First-principles data

Formula & Symmetry & System & Theory & Remark & Volume [Å3/atom] \\
\hline
Sr$_{3}$Sc$_{2}$O$_{6}$ & I4/mmm & (001) in-plane biaxial strain of -1.2% & r²SCAN & - & 15 \\
ordered Zr$_{0.5}$Ti$_{0.5}$Zn$_{2}$ & F$\bar{4}$3m & (001) in-plane biaxial strain of +2.25% & BEEF-vdW & - & 17 \\
Heusler Co$_{2}$MnGa & - & - & HSE & doubtful & 14 \\
ordered W$_{0.5}$Mo$_{0.5}$Si & Imm2 & - & SevenNet-l3i5 (machine-learned potential) & - & 15 \\